Computed values

InP, Nᵢ defect, neutral, 1 unpaired electron, 1e20 defects/cm³
functional: HSE06 (partly with r2SCAN force constants) + T-matrix and Boltzmann transport
remark: the same calculation in r2SCAN missed its lab check; leaves out scattering by the defect's spin or reorientation; from a small supercell, whose images affect the defect strongly; rough, as an atom is too loosely held to be harmonic
mean phonon-defect scattering rate from the force-constant change alone (0.5 THz): 0.067 ns⁻¹
mean phonon-defect scattering rate from the force-constant change alone (1 THz): 1.8 ns⁻¹
mean phonon-defect scattering rate from the force-constant change alone (1.5 THz): 49 ns⁻¹
mean phonon-defect scattering rate from the force-constant change alone (2 THz): 48 ns⁻¹
mean phonon-defect scattering rate from the force-constant change alone (3 THz): 53 ns⁻¹

zinc-blende GeSi in F-43m, Ir on Si's site, ordered model, charge +1, no free-carrier scattering, 1e20 defects/cm³
functional: r2SCAN + T-matrix and Boltzmann transport
remark: this method missed its lab check on dopants that give free carriers; the real, disordered material conducts heat much less well
mean phonon-defect scattering rate from the force-constant change alone (0.5 THz): 0.0069 ns⁻¹
mean phonon-defect scattering rate from the force-constant change alone (1 THz): 0.10 ns⁻¹
mean phonon-defect scattering rate from the force-constant change alone (1.5 THz): 0.49 ns⁻¹
mean phonon-defect scattering rate from the force-constant change alone (2 THz): 1.5 ns⁻¹
mean phonon-defect scattering rate from the force-constant change alone (3 THz): 21 ns⁻¹
mean phonon-defect scattering rate from the force-constant change alone (4 THz): 39 ns⁻¹